Computed values

the gas-phase dissociative ionization e⁻ + Sn(SiH3)4 → Sn(SiH3)3⁺ + SiH3 + 2 e⁻; B2GP-PLYP-D3(BJ)//ωB97X-D3(BJ) (remark: not checked against measurements); thermochemical threshold at 0 K 9.49 eV
gas-phase dissociative ionization e⁻ + Ni(CO)3(CNMe) → Ni(CO)3⁺ + CNMe + 2 e⁻, CNMe: methyl isocyanide; ωB97M-V//ωB97X-D3(BJ) (remark: not checked against measurements; far from the other functionals; the double hybrid and the other functionals disagree); thermochemical threshold at 0 K 8.67 eV
gas-phase dissociative ionization e⁻ + In(CH2SiMe3)Cl2 → In(CH2SiMe3)Cl⁺ + Cl + 2 e⁻; r²SCAN-D4//ωB97X-D3(BJ) (remark: not checked against measurements); thermochemical threshold at 0 K 10.53 eV
reaction IrF(CO)2(g) + e⁻ → IrF(CO)(g) + CO⁺(g) + 2e⁻; PBE0-D3(BJ)//ωB97X-D3(BJ) (remark: not checked against measurements; includes a large, rough spin-orbit shift); thermochemical threshold at 0 K 16.65 eV
dissociative electron attachment to gas-phase SiFI yielding F⁻ and SiI; B2GP-PLYP-D3(BJ)//ωB97X-D3(BJ) (remark: not checked against measurements); thermochemical threshold at 0 K 2.72 eV
gas-phase dissociative electron attachment e⁻ + Zr(NEt2)2 → Zr(NEt2)⁻ + NEt2; r²SCAN-D4//ωB97X-D3(BJ) (remark: not checked against measurements; a ground state's spin is unsure); thermochemical threshold at 0 K 3.22 eV
gas-phase dissociative electron attachment e⁻ + Rh(CO)(CNMe) → Rh(CO)⁻ + CNMe, CNMe: methyl isocyanide; B2GP-PLYP-D3(BJ)//ωB97X-D3(BJ) (remark: not checked against measurements); thermochemical threshold at 0 K 0.34 eV
formation of [InCl2]⁻ together with rearranged [NiPr2]⁺ by electron impact on InCl2(NiPr2)(g); B2GP-PLYP-D3(BJ)//ωB97X-D3(BJ) (remark: not checked against measurements); thermochemical threshold at 0 K 4.22 eV
the gas-phase dissociative ionization e⁻ + MoCp2Br2 → MoCp2Br⁺ + Br + 2 e⁻; ωB97M-V//ωB97X-D3(BJ) (remark: not checked against measurements; a ground state's spin is unsure); thermochemical threshold at 0 K 8.59 eV
dissociative ionization of gaseous Te(SiH3)Cl into Te(SiH3) + Cl⁺ + 2 e⁻ by electron impact; ωB97M-V//ωB97X-D3(BJ) (remark: not checked against measurements); thermochemical threshold at 0 K 15.48 eV
gas-phase dissociative ionization e⁻ + VO(OiPr)2 → VO(OiPr) + OiPr⁺ (rearranged) + 2 e⁻; B2GP-PLYP-D3(BJ)//ωB97X-D3(BJ) (remark: not checked against measurements); thermochemical threshold at 0 K 10.28 eV
dissociative ionization of gaseous CF2ClCF2Cl into CF2ClCF2 + Cl⁺ + 2 e⁻ by electron impact, parent molecule: 1,2-dichlorotetrafluoroethane; CCSD(T)//ωB97X-D3(BJ); thermochemical threshold at 0 K 16.48 eV
the gas-phase dissociative electron attachment e⁻ + HfCl3(NSi2H6) → HfCl2(NSi2H6)⁻ + Cl; r²SCAN-D4//ωB97X-D3(BJ) (remark: not checked against measurements); thermochemical threshold at 0 K 4.03 eV
the gas-phase dissociative ionization e⁻ + TaEtCl → TaCl⁺ + C2H5 + 2 e⁻; ωB97M-V//ωB97X-D3(BJ) (remark: not checked against measurements; a ground state's spin is unsure); thermochemical threshold at 0 K 10.78 eV
the gas-phase ion-pair formation e⁻ + NbF5(NH3) → NbF4(NH3)⁺ + F⁻ + e⁻; ωB97M-V//ωB97X-D3(BJ) (remark: not checked against measurements); thermochemical threshold at 0 K 9.27 eV
the gas-phase dissociative ionization e⁻ + InBr3(CO) → InBr3 + CO⁺ + 2 e⁻; PBE0-D3(BJ)//ωB97X-D3(BJ) (remark: not checked against measurements); thermochemical threshold at 0 K 14.29 eV
gas-phase dissociative ionization e⁻ + InMe(NH3) → InMe + NH3⁺ + 2 e⁻; PBE0-D3(BJ)//ωB97X-D3(BJ) (remark: not checked against measurements); thermochemical threshold at 0 K 10.35 eV
the gas-phase ion-pair formation e⁻ + Hf(MeCp)(NMe2) → Hf(MeCp)⁺ + NMe2⁻ + e⁻; PBE0-D3(BJ)//ωB97X-D3(BJ) (remark: not checked against measurements; a ground state's spin is unsure); thermochemical threshold at 0 K 9.16 eV
dissociative electron capture by gaseous RuCl2(NH2) to give RuCl(NH2)⁻ and atomic chlorine; r²SCAN-D4//ωB97X-D3(BJ) (remark: not checked against measurements); thermochemical threshold at 0 K 1.57 eV
gas-phase dissociative ionization e⁻ + HfCp(NH2) → Hf(NH2) + Cp⁺ + 2 e⁻; B2GP-PLYP-D3(BJ)//ωB97X-D3(BJ) (remark: not checked against measurements); thermochemical threshold at 0 K 12.61 eV
reaction HfOI(g) + e⁻ → HfO⁺(g) + I(g) + 2e⁻; PBE0-D3(BJ)//ωB97X-D3(BJ) (remark: not checked against measurements); thermochemical threshold at 0 K 10.72 eV
the gas-phase ion-pair formation e⁻ + SnMe(CF3) → SnMe⁺ + CF3⁻ + e⁻; ωB97M-V//ωB97X-D3(BJ) (remark: not checked against measurements); thermochemical threshold at 0 K 7.42 eV
O⁻ + SeF2⁺ ion-pair channel of gas-phase SeOF2 under electron impact; r²SCAN-D4//ωB97X-D3(BJ) (remark: not checked against measurements); thermochemical threshold at 0 K 12.95 eV
dissociative electron capture by gaseous SnF4(OH2) to form atomic fluorine and SnF3(OH2)⁻ (a loose cluster of fragments); ωB97M-V//ωB97X-D3(BJ) (remark: not checked against measurements); thermochemical threshold at 0 K 0.52 eV